With ωB97M-V/SMD//B3LYP-D4, we obtain for Si–Sn bond cleavage in SiH2(OH)-SnH3 (a cluster model of SiGeSn) by HF2⁻ in aqueous solution (explicit solvation by 3 further H2O, 1 mol dm⁻³ etchant, direct mechanism involving no adduct, as an alternative to the lowest route found) (remark: this method missed its lab check) a Gibbs energy barrier at 25 °C (largest rise from the reactants or any minimum reached first) of 57.5 kJ/mol. Calculations on a single Co adatom on clean InAs(110) with DFT (PBEsol) (remark: the same calculation in r2SCAN+rVV10 missed its lab check on metal adatoms; a lower site was missed; the adatom is metastable, as it's lower once it enters or rearranges the surface; it lies within the top layers, so is no ordinary adatom) yield an adsorption energy from the free atom (negative if bound) of -3.556 eV. With rev-vdW-DF2, we obtain for an ordered monolayer of the amine C6H7N (R-NH2 → RNH2*, R = phenyl) on bare CoSi2(111), ending in a Si-Co-Si trilayer (remark: this kind of calculation missed its lab check; at one density or more, not every molecule is bonded to the surface) a packing density with the lowest energy per molecule (out of 3.28 and 4.1) of 3.28 molecules/nm². Calculations on interstitial O (1.2 Å outside the electrode's outer plane; nearest its centre are O at 0.0 Å, Al at 1.8 Å and Hf at 2.0 Å) in a stack of non-crystalline HfO2 confined between the (001) faces of two Ti3AlC electrodes with PBEsol on r2SCAN geometries (remark: atoms' shifts narrowly missed their lab check; one small model of the interface; includes a wider rearrangement of the stack; the stack's own moments are left out) yield an initial-state O 1s binding-energy shift caused by the defect (one atom 3.7 Å from the defect's centre) of 0.22 eV, an initial-state Ti 2p binding-energy shift caused by the defect (mean over 2 atoms 3.8 Å from the defect's centre) of -0.04 eV and an initial-state O 1s binding-energy shift caused by the defect (one atom 3.9 Å from the defect's centre) of 0.46 eV. With DFT (r2SCAN), we obtain for off-center O on Si's site in ZrSi2 (Cmcm, orthorhombic) (Si 4c site with nearest-neighbor Si at 2.60 Å) (remark: not checked against measurements) a formation energy relative to that of O's most stable site (extreme Si-rich limit, where a native defect costs no energy) of 2.04 eV. Calculations on In on V's site in V2N (P-31m) with DFT (r2SCAN) (remark: not checked against measurements) yield a solution energy (against bulk In and bulk V) of 4.21 eV. Calculations on interstitial B in C (Fd-3m) (net spin 0 μB at charge -1 and 1 μB at charge -2, in a metastable form at charge -1) with DFT (r2SCAN) (remark: the same atoms are lower as another defect; one charge would lose its carrier to a band) yield a mass-weighted displacement ΔQ between the charge states (-1/-2) of 0.62 amu^½ Å and a largest displacement of an atom between the charge states (-1/-2) of 0.08 Å. With TASK, we obtain for an O vacancy with added 2 F near the interface of orthorhombic HfO2(100) on amorphous SiO2 (0.7 Å into the orthorhombic HfO2 from interface 1) (remark: one site in one model; includes a wider rearrangement of the stack; the same calculation in HSE06 missed its lab check) a transition level above valence band of orthorhombic HfO2 (+1/0) of 1.17 eV and a transition level above valence band of orthorhombic HfO2 (0/-2) of 5.78 eV. Calculations on an O atom (bonded to W, and to Al of the surface) of intact adsorbed WOCl4 on bare α-Al2O3(0001) (coverage 0.73 per nm²) with r2SCAN ΔSCF on r2SCAN+rVV10 geometries (remark: not checked against measurements; partly dissociated, with a bond stretched by over 18%; at best metastable, as a reacted form is lower; a bond of the surface opens; less sure, as electrons probably drifted into a level that the hole pulls down) yield a core-level O 1s binding-energy shift (relative to O bonded to W in gaseous WOCl4) of -1.34 eV and a final-state (screening) part of the O 1s shift (relative to O bonded to W in gaseous WOCl4) of -0.98 eV. With HSE06-D3(BJ)//r2SCAN+rVV10 with a ωB97M-V cluster correction, we obtain for the etch step (*N)2SiF2 + HF(g) + HF(g) → (*N)SiF3 + *NH + HF(g) (HF breaking the Si-N back bond, with a second HF as the proton's relay; once the site has reacted with 1 HF; the site also has a dative bond to *NH2) on β-Si3N4(0001) (F: 6.0 nm⁻², NH: 6.0 nm⁻²) (A_cell = 1.50 nm²) (remark: r2SCAN+rVV10 missed its lab check on barriers; a higher saddle may lie on the way; a lower path may exist; other bonds change too) a reverse barrier (from the adsorbed products) of 2.44 eV. Calculations on interstitial Au in ferroelectric LiTaO3 (R3c) with hybrid DFT (HSE06) (remark: a lower state may be missing; spin-orbit coupling matters here, and is left out; a less sure level; less sure for a partly filled d or f shell; a charge may not be stable; the host's gap is unsure; the guest may have taken a host atom's site; this method missed its lab check) yield a transition level above valence band (+4/+3) of 1.83 eV and a transition level below conduction band (+4/+3) of 3.60 eV. With G0W0@ωB97X-D3(BJ)//ωB97X-D3(BJ), we obtain for gaseous SI (name: sulfur monoiodide) (remark: not checked against measurements) a binding energy of occupied level 1 (counted from the highest, with levels of like energy grouped) of 9.0 eV, a binding energy of occupied level 2 (counted from the highest, with levels of like energy grouped) of 9.3 eV, a binding energy of occupied level 3 (counted from the highest, with levels of like energy grouped) of 10.0 eV, a binding energy of occupied level 4 (counted from the highest, with levels of like energy grouped) of 11.1 eV, a binding energy of occupied level 5 (counted from the highest, with levels of like energy grouped) of 11.8 eV and a binding energy of occupied level 6 (counted from the highest, with levels of like energy grouped) of 12.5 eV. Calculations on the reaction Si2H6* → 2 SiH3* on Ni-terminated δ-Ni2Si(100) (axes b < a < c) precovered with 5.7 CO per nm² (1.05 nm² cell) with rev-vdW-DF2 (remark: this method missed its lab check on clean surfaces' barriers; the layer rearranges into a higher form than its reference, and a lower one may exist) yield a reverse activation barrier from the separately adsorbed products of 1.19 eV, an energy of the transition state relative to the gas-phase reactant of -1.19 eV and an energy of the transition state less that on the clean surface, both relative to the gas of 1.02 eV. Calculations on the complex formed by substitutional La on the Zr site and substitutional C on the O site in ordered Hf0.5Zr0.5O2 (Pc, monoclinic) (polar orthorhombic phase, Hf and Zr in alternate (001) planes, charge -1, on the O site with 2 Hf at 2.13 to 2.25 Å and 2 Zr at 2.13 to 2.26 Å, atom: O with 1 Hf at 2.02 Å, 1 Zr at 2.06 Å and 1 La at 2.29 Å, 2.3 Å from the defect) with PBEsol ΔSCF on r2SCAN geometries (remark: such values missed their lab check) yield a core-level O 1s binding-energy shift (relative to the same site in the perfect crystal) of -0.49 eV and a core-level O 1s binding-energy shift (relative to the mean over O's sites in the perfect crystal) of -0.72 eV. Calculations on B on Si's site next to S on C's site in 4H-SiC (P63mc) (in its lowest form at each charge) with DFT (r2SCAN) (remark: not checked against measurements) yield a lowest principal value of the elastic dipole (positive if it expands the crystal) (charge +1, Fermi level at the valence band top) of -0.3 eV, a middle principal value of the elastic dipole (positive if it expands the crystal) (charge +1, Fermi level at the valence band top) of 3.8 eV and a highest principal value of the elastic dipole (positive if it expands the crystal) (charge +1, Fermi level at the valence band top) of 7.4 eV. Calculations on the reaction Ga-O + HCl → Ga-Cl + H-O of one molecule with one Ga-O bond in glassy Ga2O3 (single typical site: bond length 1.84 Å, Ga under attack with 4 O neighbors, departing O with 3 Ga neighbors and angles to the bond of 114° and 114°) with r2SCAN+rVV10 (remark: a learned potential made the glass; other bonds change too; the molecule falls apart with no barrier; the attacked bond doesn't fully break) yield a zero-point correction to the reaction energy (from the free gas and the empty glass) of 0.16 eV. With HSE06 on r2SCAN geometries, we obtain for an O atom (bonded to 3 Ga; 3.13 Å from the defect) at an O vacancy (charge +2; the missing O was bonded to 2 Ga and 1 Zn; nearest metals Ga at 1.7 Å, Ga at 2.0 Å, Zn at 2.3 Å, Ga at 2.6 Å and Ga at 2.7 Å) in amorphous Ga-Zn-O with Ga:Zn = 1:1 (remark: such values missed their lab check; a learned potential made the glass) a quadrupole coupling C_Q of ¹⁷O of 6.33 MHz. With DFT (PBEsol), we obtain for the band of the bend of CH bonded to two C and Ru (mixed with the bend of CH bonded to two C; the 3rd highest in wavenumber of 6 such; 2 modes per cell) at the reacting site before the step C5H5* + H* → CpH (earlier: CpH dissociates at a bond to H) on bare Ru(0001) (1.0 nm² cell) (remark: not checked against measurements) an infrared intensity (per cell, field normal to the surface) of 0.9 km/mol. Calculations on a Ga dangling bond (backed by three As) with added OH near the interface of Al2O3 on In0.5Ga0.5As(110) (depth 1.1 Å in In0.5Ga0.5As from interface 1, upper In0.5Ga0.5As(110)/Al2O3 interface) with DFT (r2SCAN) (remark: one site in one model; shallow levels aren't counted; a lower structure may be missing; the passivant also bonds to other atoms) yield a stable charge across the gap of In0.5Ga0.5As of 0.00 e. With DFT (LDA), we obtain for Sc/P co-substituted Pca2₁ Hf0.5Zr0.5O2 (Sc on 9.38% of cation sites, P on 9.38% of cation sites) (zero stress, one Hf13Zr13Sc3P3O64 special quasirandom structure (SQS)) a mean static permittivity (at fixed strain) of 24.1, a static permittivity along the long axis a (at fixed strain) of 19.8, a static permittivity along b (at fixed strain) of 25.5 and a static permittivity along the polar axis c (at fixed strain) of 26.9. With HISS, we obtain for an In vacancy near the HfO2/InAs(001) interface with In termination (3.5 Å into the InAs from interface 2, the lower cation-terminated (001) face of InAs against HfO2, at a site bonded to 4 As, Fermi level at the VBM of InAs, against tetragonal In) (remark: one site in one model; not converged with the cell's size; a hybrid's energy for a metal is a doubtful reference; not checked against measurements) a formation energy (charge -1) of 3.75 eV. With ωB97M-V/SMD//B3LYP-D4, we obtain for HF-mediated Si–N bond cleavage in the Si(NHSiH3)F2-NHSiH3 cluster model of SiN_x in water (with 3 extra explicit water molecules and 1 M etchant, via an associative route) (remark: this method missed its lab check) an electronic energy of the third intermediate relative to the separated reactants (adduct) of -84.5 kJ/mol and an electronic energy of the fourth transition state relative to the separated reactants (Si-N breaks) of -52.7 kJ/mol. Calculations on the reaction CH2CHCH* → CHCHCH* + H* on Si/Ti-terminated C54-TiSi2(131) (axes a < b < c) with r2SCAN+rVV10//rev-vdW-DF2 (remark: not checked against measurements) yield a reaction energy (each species adsorbed separately) of 0.13 eV. With r2SCAN with HSE06 band edges, we obtain for Ir on Al's site in InAl3P4 (P-43m) (an ordered alloy, with the pure elements as reservoirs) (remark: not checked against measurements) a formation energy with Fermi level in mid gap of 2.58 eV and a most stable charge with Fermi level in mid gap of 0.00 e.